Computed values

formula, space group, system, experimental value, method, result
TaNb2Au3, P4/mmm, on the lattice of TaNb2Rh3, -, DFT-r2SCAN, "DOS within ~0.2 eV of EF 0.602 states/eV per atom; ħω_p (directional average) 7.017 eV; ħω_p,ab 7.758 eV; free-carrier plasma energy in the c direction 5.228 eV; bulk resistivity × MFP, directional mean 7.403 10⁻¹⁶ Ω m²; bulk resistivity × MFP, basal plane 5.829 10⁻¹⁶ Ω m²"
Pb3HgTe4, P4/mmm, -, -, DFT-r2SCAN, V/N 33.4 A^3/atom
GaAl2B2Sb5, R3m, "-1.5% strain along the [0001] axis, no transverse cell relaxation", -, AM05, strain-induced change in total energy 2.589 meV/atom; uniaxial stress (tension positive) -2.257 GPa
SrCa2NAs, P4/mmm, -, -, DFT-HSE06, V/N 23.1 A^3/atom
calcium metaniobate, C2/m, biaxially strained by +1% in the (001) plane, "unstrained CaNb2O6 (fersmite, Pbcn): refractive index 2.18 (single crystal, greatest principal value)", r2SCAN+D3(BJ)-ATM, "orientationally averaged electronic relative permittivity εr,∞ 3.958; static refractive index n(0) averaged over directions 1.989"
titanium(II) oxide, P-62m, biaxially strained by +1.5% in the (0001) plane, -, DFT-r2SCAN, DOS within ~0.2 eV of EF 0.117 states/eV per atom; strain-induced change in total energy 6.628 meV/atom; ⟨σ∥⟩ (tension positive) 6.628 GPa
Sc2ZnO4, R3m, -, -, r2SCAN+D3(BJ)-ATM, formation energy from the elements -3.14 eV/atom
Cs2RbAsF6, Fm-3m, -, -, DFT-PBEsol, formation energy from the elements -2.53 eV/atom